DFT results

When tetragonal V2MoSi in P42/mmc is calculated with r2SCAN+D3(BJ)-ATM (remark: doubtful: the average over energy may be far from the value at the Fermi level itself, and can even change the other way), the density of states N(E) averaged over approximately EF ± 0.4 eV is 0.743 states/eV per atom.
We ran r²SCAN on the point defect Zn_Pd (next to 6 Ag, 4 Pd and 2 Sn) in monoclinic Pd3Ag2Sn in P2/m (1 out of 12) and found that its density of states N(E) averaged over approximately EF ± 0.4 eV is 0.336 states/eV per atom.
We ran PBEsol on the point defect Cr_Au in body-centered cubic Au (12.5% Cr doping) and found that its density of states N(E) averaged over approximately EF ± 0.4 eV is 0.379 states/eV per atom, its near-EF spin polarization is 38.03 %, its net μ_spin per cell is 4.192 μ_B and its largest single-site spin moment (m_max) is 3.767 μ_B.
We ran r2SCAN+SOC on monoclinic BaPd5Au7 in C2 and found that its density of states N(E) averaged over approximately EF ± 0.4 eV is 0.470 states/eV per atom.
When Ca2Ni4AlGa3 in C222 is calculated with HSE06, the density of states N(E) averaged over approximately EF ± 0.4 eV is 0.389 states/eV per atom.
When the point defect Cd_Zn in trigonal Ca3Cu2Zn2Sb4 in P-3m1 (1 out of 6) is calculated with PBEsol (remark: doubtful: the average over energy may be far from the value at the Fermi level itself, and can even change the other way), the density of states N(E) averaged over approximately EF ± 0.4 eV is 0.142 states/eV per atom.
We ran PBEsol on La5CoSn in P4/mmm and found that its density of states N(E) averaged over approximately EF ± 0.4 eV is 1.185 states/eV per atom.
When the point defect Ge_Si in tetragonal Y2Pd5Si2 in P4/mmm (1 out of 8) is calculated with HSE06, the density of states N(E) averaged over approximately EF ± 0.4 eV is 0.257 states/eV per atom.